Simulation summary

crystal & space group & functional & remark & elastic constant C44 [GPa] & Poisson's ratio (Hill average) \\
\hline
InBNP & P-6m2, hexagonal & PBE+D3(BJ) & doubtful & 4.83 & 0.351 \\